Computed values

1. CdMgZn4Se6 (space group P3m1, No. 156): DFT (LDA) bulk modulus 64 GPa
2. ordered AlSb0.75As0.25 (space group P-43m, No. 215): DFT-PBEsol bulk modulus 58 GPa
3. Au2MgZnPt8 (space group Cm): PET-OMAD-S (machine-learned potential) bulk modulus 208 GPa
4. tetragonal WO3 (space group P4/nmm, No. 129): DFT-PBEsol bulk modulus 187 GPa [observed: WO3 (P21/c): bulk modulus 27 GPa]
5. Cd3HgTe3S (space group Cm, No. 8): Stillinger-Weber (force field) bulk modulus 46 GPa
6. MgCdSi2As4 (space group I-4, No. 82): PET-MAD-S 1.6 (machine-learned potential) bulk modulus 62 GPa
7. Ba2SrZrSn2O9 (space group P3m1, No. 156): MACE-MPA-0 (machine-learned potential) bulk modulus 137 GPa
8. SiGe5C6 (space group P31m, No. 157): GFN1-xTB (tight binding) bulk modulus 157 GPa
9. YInGa4Al2N8 (space group Pm): PET-MAD-S 1.6+D3(BJ) (machine-learned potential) bulk modulus 174 GPa
10. SnSiGe2 (space group P-4m2): PET-MAD-S 1.6 (machine-learned potential) bulk modulus 62 GPa
11. In3Ga2AlN6 (space group Cm): PET-OMat-S (machine-learned potential) bulk modulus 142 GPa
12. CsKMnH6 (space group F-43m, No. 216): DFT-PBEsol bulk modulus 15 GPa
13. wurtzite AlP (space group P63mc): PET-OMat-S (machine-learned potential) bulk modulus 83 GPa [observed: AlP (F-43m): bulk modulus 95 GPa]
14. BaSrZr2O6 (space group R3m, No. 160): rigid-ion Morse (force field) (remark: doubtful) bulk modulus 181 GPa
15. CuAu-ordered Al0.5Ga0.5N (space group P-4m2, No. 115): PET-OMat-S (machine-learned potential) bulk modulus 180 GPa
16. Sc2PBr2Cl (space group Pmmm, No. 47): PET-MAD-S 1.6 (machine-learned potential) bulk modulus 63 GPa